Simulation summary

When RbGaBr6 in P1 is calculated with EV93 (remark: doubtful), the mh* (harmonic average over directions) is 3.415 m₀.